* ordered Ga0.75Al0.25Sb (Cm), ε_biax = -1.2% in the (001) plane: PBEsol energy relative to the unstrained cell 2.688 meV/atom, mean in-plane stress, positive in tension -1.206 GPa
* NiCu2Al (R-3m), uniaxially strained by +2.25% along [0001]: EAM (force field) energy relative to the unstrained cell 2.804 meV/atom, uniaxial stress, positive in tension 3.133 GPa
* HfTiNb2N4 (P2/m), -0.5% uniaxial strain along [001]: PET-OMat-S (machine-learned potential) energy relative to the unstrained cell 0.201 meV/atom, uniaxial stress, positive in tension -1.163 GPa
* Ca2TiPtO6 (C2/m), ε_biax = +1% in the (010) plane: MACE-MPA-0+D3(BJ) (machine-learned potential) energy relative to the unstrained cell 2.617 meV/atom, mean in-plane stress, positive in tension 3.654 GPa
* ordered Cd0.5Hg0.5S (P3m1), +2% [11-20] uniaxial strain, lateral dimensions fixed: Stillinger-Weber (force field) energy relative to the unstrained cell 3.326 meV/atom, uniaxial stress, positive in tension 2.112 GPa
* SnPtS4 (P2/m), -1% biaxial strain in the (100) plane: PBE+D3(BJ) energy relative to the unstrained cell 2.220 meV/atom, mean in-plane stress, positive in tension -1.779 GPa
* TaAsO5 (Pnma), +3.6% shear, axes [100] and [001]: PBE energy relative to the unstrained cell 2.528 meV/atom, shear stress 1.509 GPa
* ScTi3N4 (Pm-3m), ε_biax = +2% in the (001) plane: GFN1-xTB (tight binding) energy relative to the unstrained cell 7.589 meV/atom, mean in-plane stress, positive in tension 5.614 GPa